amorphous In-Zn oxide (In:Zn = 1:1), O atom (bonded to 3 In; to 4 In without the defect; 2.16 Å from the defect) at an O vacancy holding one H (charge +1; as H on metal; the missing O was bonded to 3 In; nearest metals In at 1.9 Å, In at 2.3 Å, In at 2.6 Å, Zn at 3.3 Å and Zn at 3.3 Å)
functional: LAK on r2SCAN geometries
remark: such values missed their lab check; a learned potential made the glass; includes a lasting rearrangement of the glass
quadrupole coupling C_Q of ¹⁷O: 5.73 MHz

In-Zn-O in the amorphous phase (In:Zn at. ratio 1:3), O atom (bonded to 1 In and 3 Zn; 2.96 Å from the defect) at interstitial H (charge -1; as H on metal; nearest metals Zn at 1.6 Å, Zn at 1.9 Å, In at 2.2 Å, Zn at 3.0 Å and Zn at 3.1 Å)
functional: HSE06 on r2SCAN geometries
remark: such values missed their lab check; a learned potential made the glass; usually not the lowest form at this charge
quadrupole coupling C_Q of ¹⁷O: -4.17 MHz

4H-carborundum, defect pair of a nitrogen substitutional on carbon and an oxygen substitutional on carbon, on the hexagonal site of C and the quasi-cubic site of C, net spin 1 μB at charge 0 and 0 μB at charge -1, in a metastable form at charge 0
functional: DD-r2SCAN
remark: one charge is never the lowest (negative U); it has rearranged away from the named sites; such values missed their lab check
relaxation energy (charge 0, from the geometry of charge -1): 0.65 eV

ordered Hf0.5Zr0.5O2 (space group Pc), nitrogen substitutional on oxygen, on the O site with 2 Hf + 2 Zr neighbours at a mean 2.19 Å, and after taking an electron on the O site with 2 Hf + 2 Zr neighbours at a mean 2.19 Å, net spin 0 μB at charge +5 and 1 μB at charge +4, in a metastable form at charge +4
functional: HISS
remark: it has rearranged away from the named sites; one charge is never the lowest (negative U); an unsure charge correction; a lower structure may be missing; this method missed its lab check
transition level above valence band (+5/+4): 4.54 eV
transition level below conduction band (+5/+4): 1.95 eV

CH2 adsorbed on the (110) face of molybdenum with an existing adlayer of 2.3 acac/nm², 1.75 nm² cell, acac: acetylacetonate
functional: rev-vdW-DF2
remark: this method missed its lab check on clean surfaces; the layer rearranges into a lower form than its reference; the clean surface's cell may differ in width
change in adsorption energy from the clean surface (positive if weaker): 0.21 eV

Rh(100)-adsorbed SiC(CH3)(CHC(CH3)(O))(O)
functional: rev-vdW-DF2
shortest bond from adsorbate C to surface Rh: 2.14 Å
shortest bond from adsorbate O to surface Rh: 2.07 Å
shortest bond from adsorbate H to surface Rh: 1.91 Å
shortest bond from adsorbate Si to surface Rh: 2.39 Å
longest C-C bond length within the adsorbate: 1.52 Å
longest C-O bond length within the adsorbate: 1.41 Å

amorphous mixed oxide of indium, gallium and zinc in the atomic proportions 1:3:6, Ga atom (bonded to 5 O; 2.77 Å from the defect) at interstitial H (charge -1; as a hydroxyl; nearest metals Ga at 2.5 Å, Zn at 2.7 Å, Ga at 2.8 Å, Zn at 2.9 Å and In at 2.9 Å)
functional: LAK on r2SCAN geometries
remark: such values missed their lab check; a learned potential made the glass; metals trap two of the electrons, and in HSE06 such forms are almost never as stable as charge +1; includes a lasting rearrangement of the glass
quadrupole coupling C_Q of ⁷¹Ga: 24.4 MHz

(100) face of β-ZrF4, ligand transfer F* + SiHCl(CH3)2 → H* + SiFCl(CH3)2, which hands H to a top Zr atom (originally bonded to 6 F), 1.54 nm² cell
functional: r2SCAN+rVV10
H-Zr distance at the transition state (a bond that the reaction forms): 1.91 Å
Si-F distance at the transition state (a bond that the reaction forms): 1.90 Å
Si-H distance at the transition state (a bond that the reaction breaks): 1.72 Å
F-Zr distance at the transition state (a bond that the reaction breaks): 2.08 Å
lower bound on the transition state's imaginary frequency: 83 cm-1

Si3N4 (trisilicon tetranitride) (space group P31c), α-Si3N4-type structure, in shear on (0001) along [11-20], other stresses relaxed
functional: r²SCAN
remark: the indices depend on the axes' setting, which may be turned 180° about c from the usual one
strain energy (at 1.4% shear strain): 0.9 meV/atom
strain energy (at 3.5% shear strain): 5.5 meV/atom
strain energy (at 7% shear strain): 21.9 meV/atom
strain energy (at 10.5% shear strain): 49.3 meV/atom
strain energy (at 14% shear strain): 88.0 meV/atom
strain energy (at 17.5% shear strain): 137.9 meV/atom

diamond(001)-2×1 with the rest of the surface covered by H, reaction Cl* → Cl(g) (desorption of a radical) at a surface C atom, a neighbouring C bears H, 1.01 nm² cell
functional: r2SCAN+rVV10
remark: not checked against measurements
desorption energy: 3.92 eV

Ti2CN (space group I4_1/amd), chlorine diffusing interstitially, at rest Cl takes a site of C and pushes that atom out
functional: RPBE on rescaled r2SCAN geometries
remark: not checked against measurements; the lowest interstitial has a host atom off its site, which may take a high barrier to reach; in the undisturbed crystal it would dissolve less, bind to vacancies much more strongly and perhaps move faster; the small cell strains the interstitial, raising its energy; the small cell strains the saddle, raising its energy; a lower path may have been missed; reaching this path from the most stable site may cost more
migration barrier for diffusion in three dimensions (without zero-point energy): 4.15 eV
migration barrier for diffusion in three dimensions (with zero-point energy from r2SCAN): 4.15 eV

orthorhombic antipolar Hf0.75Zr0.25O2 (space group No. 61, Pbca) containing gadolinium on 12.5% of its cation sites and charge-balancing oxygen vacancies on 3.12% of its O sites, stress-free, one quasi-random Hf21Zr7Gd4O62 cell
functional: r2SCAN+rVV10
effective coordination number of O: 3.4
mean bond length of O: 2.143 Å

the reaction Cu(dmap)2* → Cu(CH3N(CH3)CH2C(CH3)O)(dmap)* + H* on Al/Cu-terminated θ-CuAl2(101), dmap: 1-dimethylamino-2-propoxide
functional: r2SCAN+rVV10//rev-vdW-DF2
remark: this method puts whole depositions too far uphill; a bond is so stretched that an adsorbate may be little more than its pieces
reaction energy (each species adsorbed separately): 0.66 eV

gaseous SiCl2(py), name: dichloro(pyridine)silicon
functional: G0W0@ωB97X-D3(BJ)//ωB97X-D3(BJ)
remark: not checked against measurements
binding energy of occupied level 17 (counted from the highest, with levels of like energy grouped): 21.9 eV
binding energy of occupied level 18 (counted from the highest, with levels of like energy grouped): 23.7 eV
binding energy of occupied level 19 (counted from the highest, with levels of like energy grouped): 24.4 eV
binding energy of occupied level 20 (counted from the highest, with levels of like energy grouped): 25.5 eV
binding energy of occupied level 21 (counted from the highest, with levels of like energy grouped): 26.5 eV
binding energy of occupied level 22 (counted from the highest, with levels of like energy grouped): 30.7 eV

solid Dy(C11H24N3)(C5H5)2 (C11H24N3 has SMILES CC(C)[N-]C(=NC(C)(C)C)NC(C)C), molecular crystal, space group Pbca, 8 formula units per primitive cell
functional: r2SCAN-D4//rev-vdW-DF2
remark: the same calculation in rev-vdW-DF2 missed its lab check on differences between like compounds
static sublimation energy (no vibrations): 121.0 kJ/mol
sublimation enthalpy at 298 K (estimated as the static energy minus 2RT): 116.1 kJ/mol
D4 dispersion part of the static sublimation energy: 79.5 kJ/mol

In-Zn-O in the amorphous phase (In:Zn at. ratio 2:1), In atom (neighbours O at 2.08, 2.08, 2.16 and 2.29 Å; H at 1.81 Å; nearest metal In at 2.99 Å; 1.81 Å from the defect) at an O vacancy with one H 2.7 Å away (charge 0; as H on metal; the missing O was bonded to 3 In; the metals nearest to the vacant site are In at 1.7 Å, Zn at 2.4 Å, In at 2.5 Å, Zn at 2.5 Å and Zn at 3.2 Å)
functional: r²SCAN
remark: not checked against measurements; a learned potential made the glass; the structure isn't a minimum in HSE06; it may ionize in a larger cell; this method's Ga and In couplings were 30 to 70% too small in two measured radicals; the isotropic part lacks core polarization; this form is never the stable one in HSE06
isotropic ¹¹⁵In hyperfine coupling: -143 MHz
principal ¹¹⁵In hyperfine value (smallest in size): -124 MHz
principal ¹¹⁵In hyperfine value (middle in size): -150 MHz
principal ¹¹⁵In hyperfine value (largest in size): -156 MHz